monoclinic AlCrB2O6 (space group C2/m, No. 12)
functional: HSE06
calculated direct band gap: 4.90 eV